Simulation summary

Y2SiS in I41/amd, neutral S interstitial, 32-atom cell, from the pure elements by r2SCAN meta-GGA → formation energy 0.38 eV
Fe1 Ge1 Mg2 Rh4 in P4/mmm, neutral germanium on the iron site (Ge_Fe), relative to the pure elements, supercell of 32 atoms by r²SCAN+rVV10 → formation energy -1.11 eV
Ag3 Al4 In1 La2 in P-4m2, neutral silver on the lanthanum site (Ag_La), relative to the pure elements, supercell of 30 atoms by PET-OMAD-S (machine-learned potential) → formation energy 2.95 eV
F2 Mn1 O6 S2 in P-3, neutral sulfur monovacancy (V_S), relative to the pure elements, supercell of 33 atoms by optPBE-vdW (remark: doubtful: it includes the strain energy of another functional's geometry) → formation energy 7.77 eV
Ag14 Au1 Bi1 in Amm2, neutral bismuth on the silver site (Bi_Ag) (site 5 of 7), relative to the pure elements, supercell of 32 atoms by r²SCAN-L (remark: doubtful: it includes the strain energy of another functional's geometry) → formation energy 0.56 eV
V1 W3 in Fm-3m, neutral tungsten monovacancy (v_W) (next to 8 W), W-rich limit, 32-atom supercell by PET-MAD-S 1.6 (machine-learned potential) → formation energy 4.18 eV
CuBiHfS4 in Imma, neutral Hf-on-Bi antisite, 28-atom cell, from the pure elements by DFT (PBEsol) → formation energy -3.42 eV
Ba1 Cu2 Rh1 in R3m, neutral barium monovacancy (V_Ba), relative to the pure elements, supercell of 32 atoms by DFT (PBEsol) → formation energy 3.13 eV
Ga1 N1 Zr2 in P63/mmc, neutral native gallium interstitial (Ga_i), relative to the pure elements, supercell of 32 atoms by DFT (PBEsol) (remark: doubtful) → formation energy -0.03 eV
AlB4N4As in I-4m2, neutral Al-on-As antisite, 50-atom cell, from the pure elements by LAK (remark: doubtful: it includes the strain energy of another functional's geometry) → formation energy 0.63 eV
Ag2 Ga2 Po1 Se3 in C2, neutral polonium monovacancy (V_Po), relative to the pure elements, supercell of 32 atoms by r2SCAN meta-GGA → formation energy 1.49 eV
Ga6 Hf1 Sc1 in P4/mmm, neutral gallium monovacancy (V_Ga) (next to 8 Ga and 4 Sc), relative to the pure elements, supercell of 32 atoms by MACE-MPA-0 (machine-learned potential) → formation energy 0.81 eV